Simulation summary

aqueous conversion of [CaF(OH)(H2O)6] (distorted square antiprismatic, singlet) to [CaF(OH)(H2O)5] (capped trigonal prismatic, singlet), balanced with H2O(l) | LC-ωPBE-D3(BJ)/SMD//B3LYP-D4 with no outer waters (remark: not checked against measurements) | standard Gibbs energy difference (products − reactants) at 25 °C -10.9 kJ/mol
aqueous conversion of [TiCl(OH)4(H2O)]⁻ (octahedral, singlet) to [TiOCl(OH)2(H2O)2]⁻ (octahedral, singlet), balanced with H2O(l) | ωB97M-V/SMD//B3LYP-D4 with 12 explicit outer waters and a learned potential's vibrations (remark: not checked against measurements; unsure by about 10 kJ/mol) | standard Gibbs energy difference (products − reactants) at 25 °C 3.0 kJ/mol
the aqueous conversion of [RuO2F2(H2O)] (trigonal bipyramidal, triplet) to [RuOF2(OH)2(H2O)] (octahedral, singlet), balanced by liquid water | ωB97M-V/SMD//B3LYP-D4 with no outer waters (remark: not checked against measurements) | standard Gibbs energy difference (products − reactants) at 25 °C 20.1 kJ/mol
the aqueous conversion of [SbCl2(OH)(H2O)] (seesaw, singlet) to [SbCl2(OH)(H2O)2] (square pyramidal, singlet), balanced by liquid water | ωB97M-V/SMD//B3LYP-D4 with no outer waters (remark: not checked against measurements) | standard Gibbs energy difference (products − reactants) at 25 °C 9.2 kJ/mol
the aqueous conversion of [CoCl(OH)(H2O)3] (trigonal bipyramidal, quartet) to [CoCl(OH)(H2O)2] (tetrahedral, quartet), balanced by liquid water | LC-ωPBE-D3(BJ)/SMD//B3LYP-D4 with no outer waters (remark: not checked against measurements) | standard Gibbs energy difference (products − reactants) at 25 °C -7.2 kJ/mol
aqueous conversion of [In(C4H3O4)(OH)(H2O)4]⁺ (octahedral, singlet, ligand bound by 1 carboxyl O, protonated at carboxyl O) to [In(C4H3O4)(OH)(H2O)5]⁺ (pentagonal bipyramidal, singlet, ligand bound by 1 carboxyl O, protonated at carboxyl O), balanced by liquid water; ligand, in any protonation state: maleate | r²SCAN-D4/SMD//B3LYP-D4 with no outer waters (remark: not checked against measurements) | standard Gibbs energy difference (products − reactants) at 25 °C 11.2 kJ/mol
aqueous conversion of [TaO(C3H2O4)(OH)2(H2O)]⁻ (distorted octahedral, singlet, ligand bound by 2 carboxyl O) to [TaO(C3H2O4)(OH)2]⁻ (square pyramidal, singlet, ligand bound by 2 carboxyl O), balanced by liquid water; ligand, in any protonation state: malonate | LC-ωPBE-D3(BJ)/SMD//B3LYP-D4 with no outer waters (remark: not checked against measurements) | standard Gibbs energy difference (products − reactants) at 25 °C 9.4 kJ/mol
aqueous conversion of [Mn(C2H3O2)(H2O)4]⁺ (distorted octahedral, sextet, ligand bound by 2 carboxyl O) to [Mn(C2H3O2)(H2O)3]⁺ (trigonal bipyramidal, sextet, ligand bound by 2 carboxyl O), balanced by liquid water; ligand, in any protonation state: acetate | LC-ωPBE-D3(BJ)/SMD//B3LYP-D4 with no outer waters (remark: not checked against measurements) | standard Gibbs energy difference (products − reactants) at 25 °C 11.4 kJ/mol
aqueous conversion of [TiO(H2O)5]²⁺ (octahedral, singlet) to [Ti(OH)2(H2O)4]²⁺ (octahedral, singlet), balanced with H2O(l) | ωB97M-V/SMD//B3LYP-D4 with no outer waters (remark: not checked against measurements) | standard Gibbs energy difference (products − reactants) at 25 °C 10.5 kJ/mol
the aqueous conversion of [CoF4(H2O)2]⁻ (octahedral, singlet) to [CoF4(H2O)]⁻ (trigonal bipyramidal, quintet), balanced by liquid water | PBE0-D3(BJ)/SMD//B3LYP-D4 with no outer waters (remark: not checked against measurements) | standard Gibbs energy difference (products − reactants) at 25 °C -58.7 kJ/mol
the aqueous conversion of [Ni(C2HO4)(H2O)5]⁺ (octahedral, triplet, ligand bound by 1 carboxyl O, protonated at carboxyl O) to [Ni(C2HO4)(H2O)4]⁺ (octahedral, triplet, ligand bound by 2 carboxyl O, protonated at carboxyl O), balanced by liquid water; ligand, in any protonation state: oxalate | ωB97M-V/SMD//B3LYP-D4 with no outer waters (remark: not checked against measurements) | standard Gibbs energy difference (products − reactants) at 25 °C -3.2 kJ/mol
aqueous conversion of [SiO(H2SiO4)(H3SiO4)(OH)]²⁻ (tetrahedral, singlet, ligand bound by 2 O, protonated at O ×5) to [Si(H2SiO4)2(OH)2]²⁻ (tetrahedral, singlet, ligand bound by 2 O, protonated at O ×4), balanced by liquid water; ligand, in any protonation state: silicate | LC-ωPBE-D3(BJ)/SMD//B3LYP-D4 with no outer waters (remark: not checked against measurements) | standard Gibbs energy difference (products − reactants) at 25 °C 9.7 kJ/mol
aqueous conversion of [Ta(C3H2O4)(C3H3O4)(OH)2(H2O)] (distorted octahedral, singlet, ligand bound by 3 carboxyl O, protonated at carboxyl O) to [Ta(C3H2O4)2(OH)(H2O)] (octahedral, singlet, ligand bound by 4 carboxyl O), balanced by liquid water; ligand, in any protonation state: malonate | LC-ωPBE-D3(BJ)/SMD//B3LYP-D4 with no outer waters (remark: not checked against measurements) | standard Gibbs energy difference (products − reactants) at 25 °C -4.2 kJ/mol
aqueous conversion of [Ni(NH3)4(H2O)2]²⁺ (octahedral, triplet) to [Ni(NH3)4]²⁺ (square planar, singlet), balanced with H2O(l) | LC-ωPBE-D3(BJ)/SMD//B3LYP-D4 with no outer waters (remark: not checked against measurements) | standard Gibbs energy difference (products − reactants) at 25 °C 19.1 kJ/mol
the aqueous conversion of [Bi(SO4)(H2O)6]⁺ (capped trigonal prismatic, singlet, ligand bound by 1 sulfuryl O) to [Bi(SO4)(H2O)6]⁺ (square antiprismatic, singlet, ligand bound by 2 sulfuryl O), ligand, in any protonation state: sulfate | PBE0-D3(BJ)/SMD//B3LYP-D4 with no outer waters (remark: not checked against measurements) | standard Gibbs energy difference (products − reactants) at 25 °C 7.7 kJ/mol
aqueous conversion of [Cu(C7H3NO4)(H2O)2] (square pyramidal, doublet, ligand bound by 2 carboxyl O and 1 ring N) to [Cu(C7H3NO4)(H2O)] (square planar, doublet, ligand bound by 2 carboxyl O and 1 ring N), balanced by liquid water; ligand, in any protonation state: dipicolinate | LC-ωPBE-D3(BJ)/SMD//B3LYP-D4 with no outer waters (remark: not checked against measurements) | standard Gibbs energy difference (products − reactants) at 25 °C 2.8 kJ/mol